crystal & case & theory & remark & min. O-Zn bond distance [Å] & longest O-Zn bond distance [Å] & substrate–adsorbate bond distance d(O–In) [Å] \\
\hline
ZnO(0001) (wurtzite, hydroxylated, 5.6 bridging OH/nm²) & surface O atom (bonded to 3 Zn, and to In of the adsorbate; level with the adsorbate-free surface's top heavy atom) beside the adsorbed product of the step O-H* + InMe2(dmp) → O-InMe(dmp)* + CH4 (dmp = 3-dimethylaminopropyl), surface coverage 0.92 nm⁻² & r2SCAN+rVV10 & the slab has an unscreened polarization field; the product may have lower forms & 2.03 & 2.20 & 2.11 \\